First-principles data

crystal & space group & case & theory & remark & result & measured \\
\hline
MgVGe & P4/nmm, tetragonal & at a pressure of 4 GPa & SCAN & - & average volume per atom 15.9 Å³ per atom & - \\
V2Cu & P21/m & - & DFT-PBEsol & - & Debye temperature from elastic constants 408.1 K & - \\
lutetium vanadate (LuVO4) & Cmcm, orthorhombic & - & DFT (LDA) & - & theoretical minimum direct energy gap 3.125 eV & LuVO4 (I41/amd): band gap 3.8 eV (single crystal) \\
NaCdTeI & R3m, rhombohedral & - & DFT (LDA) & - & theoretical minimum direct energy gap 1.161 eV & - \\
ZnCd3Te4 & R3m, rhombohedral & - & DFT-r2SCAN & - & wavenumber of the lowest-lying optical phonon at the Brillouin zone centre (negative if imaginary) 24.74 1/cm & - \\
wurtz-stannite Ag2CdSiS4 & - & - & DFT-r2SCAN & - & hole effective mass (harmonic mean over directions) 0.913 m_e & - \\
Y4Te3SeS3 & C2 & - & DFT-r2SCAN & - & average volume per atom 28.5 Å³ per atom & - \\
Sr4As2ClBr & P2/m, monoclinic & -1% (100) biaxial strain & DFT-PBEsol & doubtful & mean clamped-ion dielectric constant 6.067; direction-averaged n(0) 2.463 & - \\
rhombohedral BaTiO3 & R3m & +2% biaxial strain in the (10-10) plane & vdW-DF-C09 & - & energy difference ΔE with respect to the unstrained lattice 7.829 meV/atom; avg. in-plane stress (+ = tension) 4.680 GPa & - \\
MoIr2Al & P4/mmm & - & AM05 & - & wavenumber of the lowest-lying optical phonon at the Brillouin zone centre (negative if imaginary) 117.2 1/cm & - \\
YZn2Ga2 & I4/mmm, tetragonal & at a pressure of 1.5 GPa & DFT-HSE06 & - & average volume per atom 18.0 Å³ per atom & - \\
K2LiTlCl6 & Fm-3m & - & DFT-r2SCAN & - & crystallographic density D_x 3.133 g/cm^3; avg. NN distance r_NN 2.748 Å; length of lattice vector a 10.21 Å; mean K-site bond distance (CN = 12) 3.610 Å & - \\
1T-vanadium(IV) sulfide & - & strained +2.25% in shear between [11-20] and [0001] & rVV10 & - & wavenumber of the lowest-lying optical phonon at the Brillouin zone centre (negative if imaginary) 173.4 1/cm & - \\
NiPS & P3m1, trigonal & - & BEEF-vdW & - & formation enthalpy -0.10 eV per atom & - \\
MgHg4Te5 & R3m, rhombohedral & keeping the CdHg4Te5 lattice & DFT-HSE06 & - & theoretical minimum direct energy gap 0.266 eV & - \\
Ca4S3Se & P4/mmm, tetragonal & at a pressure of 0.5 GPa & DFT-r2SCAN & without LO-TO splitting & highest optical phonon frequency at Γ 288 1/cm & - \\